Computed values

| crystal | space group | case | functional | density of states within about 0.2 eV of the Fermi level [states/eV per atom] |
|---|---|---|---|---|
| NbWMo4 | Cmm2 | (010) surface, 4.5 Å film | r²SCAN+SOC | 0.949 |